Computed values

Formula & Symmetry & System & Method & Remark & Result & experiment \\
\hline
InSe & - & sheet, +1% biaxial strain in its plane & r2SCAN+D4 & - & theoretical lowest direct band-gap energy E$_{dir}$ 1.892 eV & - \\
Na$_{5}$Cl$_{3}$I$_{2}$ & C2/m & - & PBE & - & electron effective mass m* 0.35 m_e & - \\
ScTaPt$_{2}$Ga$_{2}$ & Pmc2$_{1}$ & - & MACE-MPA-0 (machine-learned potential) & - & cell volume per atom 16.6 A^3/atom & - \\
InGaO$_{3}$ & C2/m & - & HSE06+D3(BJ)-ATM & - & theoretical lowest direct band-gap energy E$_{dir}$ 3.170 eV & band gap = 3.3 eV (β-Ga2O3 type, approximate) \\
Ta2RuN3 & P-6 & - & PBEsol & - & D$_{calc}$ 12.63 g/cm³; average nearest-neighbor distance 2.045 angstrom; lattice parameter along the a axis 5.106 angstrom; unit cell dimension c 2.940 angstrom; Ru-site bond length averaged over the 6 nearest neighbours 2.178 angstrom & - \\
Sn$_{3}$CdO$_{4}$ & - & freestanding sheet & PBEsol & doubtful & ionisation energy 5.23 eV & - \\
Mn5Si3-type pentamolybdenum trisilicide & - & - & r2SCAN & - & DOS near E$_{F}$ (about ±0.4 eV) 0.777 states/eV per atom & - \\
Cr$_{4}$Cu$_{3}$O$_{8}$ & P$\bar{1}$ & - & PBE+U & - & net spin moment 0.35 μB per atom & - \\
Li$_{4}$SrSe$_{2}$I$_{2}$ & P4/mmm & under uniaxial strain of -1% in the [110] direction & PBEsol & - & electron effective mass m* 0.54 m_e & - \\
Fe2C & Pnnm & +3% biaxial strain in the (100) plane, other dimensions held & PBEsol & doubtful & elastic strain energy 25.16 meV per atom & - \\
ZrSiN$_{2}$O & P2$_{1}$ & - & PBE & - & frequency of the lowest Γ-point optical mode (negative values denote imaginary frequencies) 119.8 cm-1; orientationally averaged electronic relative permittivity ε$_{r}$,∞ 4.244; directionally averaged long-wavelength refractive index 2.060 & - \\
CuGa5Se8 & P-42m & on the lattice of CuIn5Se8 & PBEsol & doubtful: the gap is so narrow that the bands may be crossed or inverted & theoretical lowest direct band-gap energy E$_{dir}$ 0.152 eV & - \\
potassium magnesium trifluoride fluoroperovskite & - & - & PBE & - & D$_{calc}$ 3.008 g/cm³; average nearest-neighbor distance 2.193 angstrom; lattice parameter along the a axis 4.051 angstrom; Mg-site bond length averaged over the 6 nearest neighbours 2.025 angstrom & density = 3.151 g/cm³ (perovskite, single crystal, 298 K, bulk density), a = 3.973 Å (perovskite, cubic or pseudocubic perovskite cell) \\
LaNiGa$_{2}$ & Cmmm & under an applied pressure of 12 GPa & PBEsol & - & DOS near E$_{F}$ (about ±0.2 eV) 0.679 states/eV per atom & - \\
Ba$_{4}$Hf$_{3}$ZrS$_{12}$ & P$\bar{1}$ & under uniaxial strain of -3% in the [001] direction & HSE06@PBE & - & theoretical bandgap 2.15 eV & - \\
Tl$_{2}$BC$_{2}$ & I4/mmm & - & PBE & - & cell volume per atom 16.1 A^3/atom & - \\
CsLaSn$_{2}$O$_{6}$ & I$\bar{4}$2m & - & HSE06@PBE & - & theoretical bandgap 2.48 eV & - \\
PdPtGeSi & Pm & - & MACE-MPA-0 (machine-learned potential) & without LO-TO splitting & maximum zone-center phonon frequency (no LO-TO splitting) 332 cm-1 & - \\
WMoO$_{6}$ & - & freestanding sheet, strained +2.4% along both in-plane axes & r2SCAN & doubtful & conduction band minimum below the vacuum level 6.63 eV & - \\
ZrTiCu$_{2}$ & Cm & - & MACE-MPA-0 (machine-learned potential) & - & cell volume per atom 16.1 A^3/atom & - \\
beta-iron monoboride & - & -1.5% (001) biaxial strain & PET-OMat-S (machine-learned potential) & - & elastic strain energy 5.109 meV per atom; half-trace of the in-plane stress tensor (compression negative) -6.995 GPa & - \\
Hf3ZrSe8 & - & sheet, +2.25% biaxial strain in its plane & PBE0@PBE & - & theoretical bandgap 2.37 eV & - \\
Pt2Mo-type VNi$_{2}$ & Immm & - & r2SCAN & - & DOS near E$_{F}$ (about ±0.2 eV) 0.813 states/eV per atom; mean Fermi speed 3.653 10⁵ m/s & - \\
Sr$_{3}$Zr$_{2}$O$_{7}$ & I4/mmm & - & PBEsol & - & cell volume per atom 14.8 A^3/atom & - \\
half-Heusler ErNiSb & F$\bar{4}$3m & biaxially strained by -2.25% in the (001) plane, cell otherwise fixed & r2SCAN & - & mean Fermi speed 0.182 10⁵ m/s; spin polarization near E$_{F}$ -99.03 %; largest atomic spin magnetic moment 2.895 Bohr magnetons & - \\
Ga$_{2}$Al$_{4}$As$_{3}$Sb$_{3}$ & Cm & -0.75% (100) biaxial strain & PBEsol & - & lattice parameter along the a axis 18.25 angstrom; unit cell dimension b 4.155 angstrom; unit cell dimension c 8.323 angstrom; D$_{calc}$ 4.524 g/cm³; average nearest-neighbor distance 2.501 angstrom; minimum first-shell distance around Sb 2.599 angstrom & - \\
silver monoxide & P4$_{2}$/mmc & +1.6% (001) biaxial strain & PET-OMAD-S (machine-learned potential) & without LO-TO splitting & maximum zone-center phonon frequency (no LO-TO splitting) 473 cm-1 & - \\
GaAlSb$_{2}$ & Pmc2$_{1}$ & under +1.8% shear between [100] and [010] & PBE & without LO-TO splitting & maximum zone-center phonon frequency (no LO-TO splitting) 309 cm-1 & - \\
antiperovskite Ca$_{3}$PbO & Pm$\bar{3}$m & - & WC & - & B$_{0}$ 57 GPa & - \\
NaCaAsO4 & Pnma & - & HSEsol & - & theoretical lowest direct band-gap energy E$_{dir}$ 5.368 eV & - \\
O3-NaScO$_{2}$ & R$\bar{3}$m & under uniaxial strain of -1.2% in the [0001] direction & PBE & - & average lateral strain 0.140 % & - \\
Si$_{5}$GeP$_{8}$ & Pm & - & PW91 & doubtful: it includes the strain energy of another functional's geometry & formation energy per atom 0.03 eV/atom & - \\